Calculated properties

[r2SCAN] AuZn3 (Pmmn): Au 5d contribution to N(E_F) in states per eV per Au atom = 0.051, Zn 3d contribution to N(E_F) in states per eV per Zn atom = 0.005
[r2SCAN] Ni4Pd5Pt2 (No. 12): resistivity × MFP, worst axis = 13.1 ×10⁻¹⁶ Ω m², spin polarization P of the electric current = 38 %
[r2SCAN+rVV10] PtRh3Te8 (No. 12): volume-normalised absorption cross-section of a small spherical particle in water over 400–700 nm = 15 μm²/μm³, volume-normalised absorption cross-section of a small spherical particle in water over 700–1350 nm = 5.3 μm²/μm³
[r2SCAN] KHg(OCN)3 (No. 62): computed min. direct gap (incl. SOC) = 3.82 eV